{"formula": "intermetallic YRu2", "sg": "Fd-3m, cubic", "xc": "r2SCAN", "volume magnetization μ0M [T]": 0.070, "spin polarization at the Fermi level [%]": -44}
{"formula": "intermetallic ScNi3", "sg": "Pm-3m, cubic", "xc": "r2SCAN", "wavelength of the reflectance dip [nm]": 400, "reflectance at the dip [%]": 54}
{"formula": "C3H10BF4N", "sg": "P21/m, monoclinic", "xc": "HSE06", "calculated minimum vertical gap between the valence and conduction bands [eV]": 10.06, "bandgap calculated with spin–orbit coupling (SOC) [eV]": 10.04}
{"formula": "Ba3SiSe5", "sg": "Pnma, orthorhombic", "xc": "r²SCAN+rVV10 shifted to the HSE06 gap", "refractive index along the a axis at 589 nm": 2.50, "RI at 589 nm (along b)": 2.48, "index of refraction along c at a wavelength of 589 nm": 2.45}
{"formula": "BaCo2S3", "sg": "Cmcm", "xc": "r2SCAN", "G-modulus [GPa]": 15.8, "Young modulus [GPa]": 41.6, "Poisson coefficient": 0.32, "calculated density [g cm⁻³]": 4.40, "B [GPa]": 34.4, "elastic anisotropy (universal index)": 0.74}
{"formula": "Ag2BaGeSe3S", "sg": "Cm, monoclinic", "xc": "r²SCAN+rVV10", "calculated density [g cm⁻³]": 5.65}
{"formula": "calcium palladium phosphide Ca2Pd3P3", "sg": "Immm, orthorhombic", "xc": "r2SCAN", "heat of formation [eV atom⁻¹]": -1.02}
{"formula": "Sr2NiCu3Sn4", "sg": "P-4m2", "xc": "r2SCAN", "average atomic basin volume of strontium from Bader analysis [Å3]": 19.3, "average atomic basin volume of nickel from Bader analysis [Å3]": 17.9, "average atomic basin volume of copper from Bader analysis [Å3]": 18.4, "average atomic basin volume of tin from Bader analysis [Å3]": 26.6}
{"formula": "EuMgGe", "sg": "Pnma", "xc": "r2SCAN", "total magnetic moment per atom [μB per atom]": 2.33}
{"formula": "intermetallic VRhAl5", "sg": "P4/mmm, tetragonal", "xc": "r2SCAN", "average interband ε₂ between 800 and 2500 nm": 22}
{"formula": "Ca3PtAu2", "sg": "Cmmm", "xc": "r2SCAN", "reflectance at a wavelength of 450 nm [%]": 51, "reflectance at a wavelength of 550 nm [%]": 62, "reflectance at a wavelength of 633 nm [%]": 60, "reflectance at a wavelength of 650 nm [%]": 58}
{"formula": "calcium manganese nitride Ca3MnN3", "sg": "Cmcm, orthorhombic", "xc": "r2SCAN", "energy separation to the next valence band of the same spin [eV]": 0.49}
{"formula": "nickel manganese tantalum oxide NiMnTaO6", "sg": "P42nm, tetragonal", "xc": "r²SCAN+U", "total magnetic moment per atom [μB per atom]": 0.44}
{"formula": "AcRhSbO", "sg": "P4/nmm", "xc": "r2SCAN", "plasma frequency ωp [eV]": 3.25, "rms electron group velocity at EF [×10⁵ m/s]": 5.18, "ρλ [×10⁻¹⁶ Ω m²]": 24.6, "minimum plasma frequency [eV]": 0.27, "highest plasma frequency ωp in any direction [eV]": 3.98, "ρλ product along the best axis [×10⁻¹⁶ Ω m²]": 16.4}
{"formula": "intermetallic CaAg4Ga", "sg": "F-43m, cubic", "xc": "r2SCAN", "DOS(EF) [per eV per atom]": 0.41}
{"formula": "Tl3HSe2O8", "sg": "Cm, monoclinic", "xc": "r2SCAN", "VB1–VB2 splitting [eV]": 0.24}
{"formula": "intermetallic Ti4CrBi2", "sg": "I4/mcm, tetragonal", "xc": "r2SCAN", "volume magnetization μ0M [T]": 0.017, "spin polarization at the Fermi level [%]": 30}
{"formula": "holmium chromium germanide HoCr6Ge6", "sg": "Amm2, orthorhombic", "xc": "r2SCAN", "DOS(EF) [per eV per atom]": 0.32}
{"formula": "Na4DyPu3S8", "sg": "R-3m", "xc": "r2SCAN", "mh* (ab plane) [mₑ]": 33}
{"formula": "DyHBr2", "sg": "R3m, rhombohedral", "xc": "HSE06", "remark": "4f levels left out", "calculated energy gap [eV]": 4.64}
{"formula": "Zn6GaAl5", "sg": "Cmmm", "xc": "r2SCAN", "bulk modulus B0 [GPa]": 87}
{"formula": "Bi3O5", "sg": "P-1", "xc": "r2SCAN", "G-modulus [GPa]": 26.1, "Young modulus [GPa]": 69.6, "Poisson coefficient": 0.33, "calculated density [g cm⁻³]": 8.77, "B [GPa]": 66.8, "elastic anisotropy (universal index)": 2.3}
{"formula": "cesium gold chloride Cs6AuCl5", "sg": "C2/m, monoclinic", "xc": "r²SCAN+rVV10", "heat of formation [eV atom⁻¹]": -1.95}
{"formula": "PuRbGeS4", "sg": "P-1, triclinic", "xc": "r²SCAN+rVV10", "density-of-states mass of conduction electrons [mₑ]": 9.4, "conduction band effective density of states Nc at 300 K [cm⁻³]": 7.3e+20, "gap to the next-higher conduction band in the same spin channel [eV]": 0.09, "energy of the opposite-spin conduction band minimum above the CBM [eV]": 1.11, "hole effective mass [mₑ]": 32, "hole density-of-states effective mass [mₑ]": 10}
{"formula": "intermetallic ZrCrNi4", "sg": "F-43m, cubic", "xc": "r2SCAN", "remark": "metallic, and in good metals electrons carry most of the heat", "ratio of bulk modulus to shear modulus": 1.95, "longitudinal speed of sound [km/s]": 6.11, "S-wave velocity VS [km/s]": 3.37, "mean acoustic wave velocity [km/s]": 3.76, "Debye temperature [K]": 478, "minimum lattice thermal conductivity [W m⁻¹ K⁻¹]": 1.3}
{"formula": "AgAsS2", "sg": "C2/c", "xc": "r²SCAN shifted to the HSE06 gap", "RI at 589 nm (along b)": 2.93, "refractive index along the a axis at 589 nm": 3.01, "n(589 nm, E ⊥ ab)": 3.12, "measured": "AgAsS2 (trechmannite, R-3): refractive index = 2.6 (single crystal, at 589 nm, in the basal plane)"}
{"formula": "LaTeF", "sg": "P4/nmm, tetragonal", "xc": "r2SCAN", "mh* (ab plane) [mₑ]": 0.38, "c-axis hole mass mh,c [mₑ]": 4.8}
{"formula": "rock-salt CeP", "xc": "r²SCAN+rVV10", "volume magnetization μ0M [T]": 0.20, "spin polarization at the Fermi level [%]": 86}
{"formula": "intermetallic Sr2Au2Ga", "sg": "C2/c, monoclinic", "xc": "r2SCAN", "Sr 4d projected DOS at the Fermi level (states/eV per Sr atom)": 0.60, "Au 5d projected DOS at the Fermi level (states/eV per Au atom)": 0.11, "Ga 4s projected DOS at the Fermi level (states/eV per Ga atom)": 0.034, "Ga 4p projected DOS at the Fermi level (states/eV per Ga atom)": 1.18}
{"formula": "intermetallic HfMoSn4", "sg": "I4/mcm, tetragonal", "xc": "r2SCAN", "average Hf Bader charge [e]": 1.33, "average Mo Bader charge [e]": -0.13, "average Sn Bader charge [e]": -0.30}
{"formula": "strontium magnesium cobalt oxide SrMg14CoO16", "sg": "Pmmm, orthorhombic", "xc": "r²SCAN+U", "V/N [Å³ per atom]": 9.9}
{"formula": "intermetallic YSn", "sg": "Cmcm, orthorhombic", "xc": "r2SCAN", "wavelength of the reflectance dip [nm]": 740, "reflectance at the dip [%]": 40}